Simulation summary

r2SCAN+rVV10 run on C₈H₂₆O₄Pt₂ [No. 2] finished: electron effective mass at 14° from the normal to the ac plane = 1.7 m_e, electron effective mass along a direction 13° from [100] = 3.0 m_e, electron effective mass in a direction tilted 21 degrees from the c axis = 7.6 m_e
r2SCAN run on ZrAl₅ [No. 65] finished: smallest aluminum–aluminum separation d_min = 2.83 Å, shortest Zr–Al bond length = 2.83 Å